Task: estimate the DFT-r2SCAN result for La$_5$Al$_2$ (Ibam, #72).
Answer: bulk modulus K 39 GPa